First-principles data

r2SCAN meta-GGA gives Ti4InN2Se (Amm2) a lattice constant a of 12.60 angstrom, a b-axis lattice constant of 3.182 angstrom, a cell length c of 5.511 angstrom, a theoretical density of 6.212 g cm⁻³, an average nearest-neighbor distance ⟨d<sub>NN</sub>⟩ of 2.281 angstrom and a mean bond length at the Se site for 6-fold coordination of 2.602 angstrom.

HSE06 hybrid DFT predicts that an As<sub>Sn</sub> center in MgMnSn (#129) (substitution level 1/8) has a density of electronic states g(E) within roughly 0.4 eV on either side of the Fermi level of 0.279 states/eV per atom, a spin polarisation near the Fermi level of -20.41 %, a cell spin magnetic moment of 33.34 Bohr magnetons and a maximum site-projected spin moment of 4.363 Bohr magnetons.

r2SCAN meta-GGA predicts that a H<sub>N</sub> center in rock-salt manganese mononitride (substitution level 1/16) (remark: not the ground state) has a lattice constant a of 4.186 angstrom, a ⟨d<sub>NN</sub>⟩ (dopant site, 6-fold coordination) of 2.117 angstrom and a volume change per atom of -0.641 %.

r²SCAN+SOC predicts that La2Ir3Hg (R-3m) has a density of electronic states g(E) within roughly 0.4 eV on either side of the Fermi level of 0.708 states/eV per atom.